Task: estimate the DFT-r2SCAN result for Hf5RhSb2 (hafnium rhodium antimonide) (#140).
Answer: lattice parameter along the a axis 10.94 Å, c-axis lattice parameter 5.562 Å, mass per unit volume 12.37 g/cm3, mean nearest-neighbor separation 2.815 Å and shortest nearest-neighbor distance 2.781 Å